Calculated properties

- RhCl(CO)2 + BH3 → RhH(CO)2 + BH2Cl (gas-phase ligand exchange): transition-state theory with Eckart tunneling on PBE0-D3(BJ)//ωB97X-D3(BJ) (remark: not checked against measurements; in ωB97M-V at 300 °C it's limited by collisions, so only an upper bound; overstated, as the saddle lies below the reactants; the pair may be trapped as a complex) log10 rate constant (cm3 molecule-1 s-1, 100 °C, high-P limit) -9.2, log10 rate constant (cm3 molecule-1 s-1, 200 °C, high-P limit) -9.2, log10 rate constant (cm3 molecule-1 s-1, 300 °C, high-P limit) -9.1, log10 rate constant (cm3 molecule-1 s-1, 400 °C, high-P limit) -9.1
- the reaction cyclo[C(C(C)(CH3))CHCHC(C)CHCH]* + O* → cyclo[C(C(C)(CH3))CHCC(C)CHCH]* + OH* on Ru(10-11): rev-vdW-DF2 (remark: not checked against measurements) surface reaction energy ΔE, each adsorbate in its own cell 0.65 eV
- bare TiN(100), reaction MoO2Cl2 → MoO2Cl2* (between the inhibitors) at a full inhibitor layer of aniline (bound by aniline → C6H6N* + ½ H2; 4.5 per nm²), 1.78 nm² cell: optB88-vdW//r²SCAN+rVV10 (remark: not checked against measurements; its electronic state is in doubt; the top may be a constrained point on the way into the layer) activation energy from the adsorbed state 1.15 eV
- amorphous In-Ga-Zn-O (In:Ga:Zn = 5:1:3), O atom (bonded to 2 In and 2 Zn; 3.54 Å from the defect) at interstitial H (charge -1; as H on metal; nearest metals In at 1.8 Å, Zn at 1.9 Å, In at 2.3 Å, Ga at 2.5 Å and Zn at 3.4 Å): HSE06 on r²SCAN geometries (remark: such values missed their lab check; a learned potential made the glass; usually not the lowest form at this charge; the sign means little, as η is near 1) ¹⁷O quadrupolar coupling constant C_Q 2.39 MHz
- cubic SrTiO3 in Pm-3m, Mo_Sr center: r²SCAN with HSE06 band edges (remark: a charge may not be stable; such peaks were too low in GaN) peak emission energy E_em for hole capture at charge +3 (if radiative) 1.18 eV
- NH3* → NH2* + H* on Co/Si-terminated CoSi2(110): RPBE//rev-vdW-DF2 barrier height from the adsorbed reactant to the transition state 1.20 eV, apparent activation energy relative to the gas-phase reactant 0.55 eV
- pseudomorphic Al on TiN(111), with a full layer of O in the places of the next N, 2 monolayers: r²SCAN+rVV10 (remark: an idealized termination) surface work function 4.07 eV, minimum first-layer–substrate O distance 1.82 Å, QTAIM (Bader) charge per atom of the first layer 0.48 e, size of the outermost atomic layer's Hirshfeld spin moment, per atom 0.00 μ_B
- the aqueous conversion of [NbO(O2)2(OH)]²⁻ (roughly pentagonal pyramidal, singlet, ligand bound by 4 O) to [Nb(O2)2(OH)3]²⁻ (pentagonal bipyramidal, singlet, ligand bound by 4 O), balanced by liquid water; ligand, in any protonation state: peroxide: r²SCAN-D4/SMD//B3LYP-D4 with no outer waters (remark: not checked against measurements) ΔG° at 25 °C 18.6 kJ mol⁻¹
- monoclinic (P21/c) Hf0.5Zr0.5O2 with Sc on 6.25% of the cation sites and compensating vacancies on 1.56% of the O sites, clamped to the polar phase's (001) plane at +2% biaxial strain, in its own lowest orientation, one quasi-random Hf15Zr15Sc2O63 cell: HSE06 on r²SCAN+rVV10 geometries (remark: not checked against measurements) ΔE vs. polar Pca21 film -96.6 meV per formula unit
- Pt5TlAs in P4/mmm, r²SCAN geometry: LAK + Boltzmann transport with a constant mean free path (remark: not checked against measurements) Δρ_⊥/ρ_0 (orbital, averaged over three axes, Bλ = 100 T·nm) 1.6 %, Δρ_⊥/ρ_0 (orbital, averaged over three axes, Bλ = 1000 T·nm) 46 %, longitudinal orbital magnetoresistance Δρ/ρ at Bℓ = 100 T nm, averaged over three axes 0.35 %, longitudinal orbital magnetoresistance Δρ/ρ at Bℓ = 1000 T nm, averaged over three axes 10 %
- gaseous MnO3⁻, singlet, anion of: manganese trioxide: ωB97X-D3(BJ) zero-point energy E_ZP 0.246 eV
- 3R-MoS2 in R3m, Ti on Mo's site: r²SCAN+rVV10 (remark: the spin is unsure) number of unpaired electrons (q = -1) 1, number of unpaired electrons (q = -2) 0.0, μ_Ti in the PAW sphere at defect charge state q = -1 0.11 μ_B
- m-HfO2, Nb_Hf–H_i complex, charge 0, C1 symmetry, local vibrational mode: the 3rd highest of 3: RPBE at r²SCAN's lattice harmonic wavenumber ν̃ 979 cm-1
- Si in place of one Rh atom in the top plane of the Rh(110) surface: RPBE on rescaled rev-vdW-DF2 geometries (remark: the same calculation in rev-vdW-DF2 missed its lab check on pure metals) substitutional energy of Si at the Rh site (μ_Si and μ_Rh from the pure solids) -2.10 eV, E_segr from a like site at 5.2 Å depth to this site (negative if exothermic) -0.75 eV
- Hf0.5Zr0.5O2 (polar orthorhombic, Pca2_1) with Sc on 6.25% of cation sites and O-site vacancies of which 1.56% of O sites are compensating and 3.12% uncompensated, cell relaxed to zero stress, single Hf15Zr15Sc2O61 SQS, lowest-energy polarization inversion path found with no imposed uniformity, 32 f.u.: r²SCAN+rVV10 volume per cation at the transition state 33.35 Å3, calculated electronic band gap (at the transition state) 1.48 eV
- reaction HCl* + O* → OH* + Cl* on Si-terminated tetragonal WSi2(112): harmonic transition-state theory on RPBE//rev-vdW-DF2 (remark: the surface itself rearranges) log10 of the reverse rate constant in s⁻¹ at 300 °C, per site at unit coverages -4.4
- the aqueous cleavage of the Si-O bond of Si(OH)2-O in the ring Si(OH)2O(Si(OH)2O)3 (a cluster model of SiO2) by HF2⁻, 3 further explicit waters, etchant at 1 mol/L, an alternative to the lowest path found, associative path: LC-ωPBE-D3(BJ)/SMD//B3LYP-D4 (remark: this method missed its lab check) maximum Gibbs energy rise from the reactants or any minimum to a later transition state at 25 °C 57.3 kJ mol⁻¹
- amorphous In-Ga mixed oxide with a molar In-to-Ga ratio of 1:2, 108 O atoms, no defects, quench #2: LAK on r²SCAN geometries (remark: such values missed their lab check; a learned potential made the glass) mean absolute ¹⁷O quadrupolar coupling constant C_Q over all sites 4.21 MHz, mean absolute ¹⁷O quadrupolar coupling constant C_Q over the 82 sites coordinated by 3 metal atoms 4.78 MHz, mean absolute ¹⁷O quadrupolar coupling constant C_Q over the 24 sites coordinated by 4 metal atoms 2.21 MHz
- O at the Σ7 (321)[-111] symmetric tilt grain boundary in bcc Mo, interstitial, 1.08 solute atoms per nm²: LAK + Landauer transport (remark: the same calculation in r2SCAN missed its lab check on pure metals' clean boundaries; may not be converged) additional specific resistance due to the solute 0.047 fΩ m², resistance–area product (RA) 0.849 fΩ m², mean electron reflection probability 49.3 %, area-normalised Landauer conductance, G/A 0.5810 ×10¹⁵ S/m²
- F on O's site in amorphous InGaZnO4 (cooled at 270 K/ps), at an O site originally bonded to Ga at 1.82 Å, In at 2.13 Å, In at 2.18 Å: DD-PBE0 (remark: a learned potential made the glass; not checked against measurements; one site in one model) reaction energy ΔE for V_O (charge 0) + ½F2 → filled site (charge +1) with E_F at the conduction band minimum (negative if favourable) -4.01 eV, reaction energy ΔE for V_O (charge +2) + ½F2 → filled site (charge +1) with E_F at the conduction band minimum (negative if favourable) -5.14 eV
- octafluorocyclobutane adsorbed on α-quartz SiO2(0001) with 9.7 geminal silanols per nm², coverage 0.70 per nm², intact: HSE06-D3//r²SCAN+rVV10 (remark: the same calculation in r2SCAN+rVV10 missed its lab check) energy of adsorption, negative when adsorption is favorable -0.24 eV
- amorphous In-Zn mixed oxide with a molar In-to-Zn ratio of 1:1, O atom (bonded to 3 In and 1 Zn at 2.01 to 2.26 Å), no defects, quench #2: r²SCAN with semicore states (remark: such values missed their lab check; a learned potential made the glass) ¹⁷O quadrupolar coupling constant C_Q 2.53 MHz
- Ge–Ge bond cleavage in the SiGe cluster model Ge(SiH3)2(OH)-GeH3 by F⁻ in aqueous solution, extra explicit H2O: 3, etchant: 1 mol/L, pathway: direct, no adduct: ωB97M-V/SMD//B3LYP-D4 (remark: this method missed its lab check; no saddle was found, so a constrained structure stands in for it) electronic energy of the first transition state relative to the separated reactants (Ge-F forms and Ge-Ge breaks) 50.4 kJ/mol
- two-atom system of uncharged Ti and Hf in free space, lowest-energy state found, with respect to the isolated atoms: scalar-relativistic ωB97M-V (remark: not checked against measurements; lacks spin-orbit coupling, which matters here) pair potential V(r) at r = 1.6 Å 5.861 eV, pair potential V(r) at r = 1.8 Å 1.124 eV, pair potential V(r) at r = 2 Å -0.203 eV